DFT results

When TiSi5C6 [#156] is calculated with DFT (PBEsol) (remark: doubtful), the mean electronic relative permittivity is 9.373, the mean lattice thermal conductivity at 300 K is 132.8 W/(m K), the lattice thermal conductivity across the c axis at 300 K is 180.6 W/(m K), the mean lattice thermal conductivity at 300 K with a single isotope of each element is 150.5 W/(m K) and the long-wavelength refractive index (mean over directions) is 3.062.

We ran DFT (r2SCAN) on Sr2AsCl [R-3m] and found that its mean electronic relative permittivity is 5.024 and its long-wavelength refractive index (mean over directions) is 2.241.

We ran DFT (PBEsol) on SnHgTeSe [#8] (remark: doubtful) and found that its mean electronic relative permittivity is 16.38 and its long-wavelength refractive index (mean over directions) is 4.047.

We ran DFT (PBEsol) on Ce2N2S [#164] (remark: doubtful) and found that its mean electronic relative permittivity is 12.60 and its long-wavelength refractive index (mean over directions) is 3.549.